Computed values

Formula; Symmetry; Theory; Remark; Highest optical phonon frequency at Γ [cm⁻¹]
BaZn(SO4)2; P-3, No. 147; r2SCAN; without LO-TO splitting; 1165
YbCu2; Imma, No. 74; r2SCAN; without LO-TO splitting; 196
Na2UO2Se2; C2/m, No. 12; r2SCAN; without LO-TO splitting; 767
Mg2Al2Se4S; P-3m1, No. 164; r2SCAN+rVV10; without LO-TO splitting; 487
Cs3OCl; Pnma, No. 62; r2SCAN+rVV10; without LO-TO splitting; 318
PdPtTeO6; P-31c; r2SCAN; without LO-TO splitting; 648
BaAu2VSe4; I222, No. 23; r2SCAN+rVV10; without LO-TO splitting; 336
BaFeN2; C2/c; r2SCAN; without LO-TO splitting; 729
NaCdAlF6; Pnma, No. 62; r2SCAN; without LO-TO splitting; 700
silver dicyanamide; P3121, No. 152; r2SCAN+rVV10; without LO-TO splitting; 2388
Ca3MnO4; C2/m, No. 12; r2SCAN+U; without LO-TO splitting; 495
thiospinel CoRh2S4; Fd-3m; r2SCAN; without LO-TO splitting; 367